DFT results

According to r2SCAN, Ni5Ge (Cmme, orthorhombic) has a mass per unit volume of 9.32 g/cm³, an E_compound − E_competing phases of 41 meV per atom, a cohesion energy of 4.65 eV per atom and a N(EF) of 0.95 per eV per atom.